{"formula": "Cl-Si(100) (2×1, singly terminated dimer atoms) relative to a-SiO2 at a surface OH coverage of 4.1 nm⁻²", "case": "initial uptake of (1-ethyl-1,4-cyclohexadiene)(ethylbenzene)ruthenium with no inhibitor, under 10 Pa of precursor", "xc": "transition-state theory on optB88-vdW//r2SCAN+rVV10 (no better than guessing on published processes)", "remark": "r2SCAN+rVV10 missed its lab check on sticking probabilities; first steps on ideal surfaces, not a film's selectivity; one patch of a glass that a learned potential made; the limits are for a further step that takes 1 s or no time; the reference surface relaxed to a lower form; the slab has a lower form; this approach missed its lab check on selectivity; uptake on Cl-terminated Si may be too low; uptake on SiO2 is rough", "upper limit of log10 of the uptake rate on Cl-terminated Si over that on SiO2 (350 °C)": -7.4}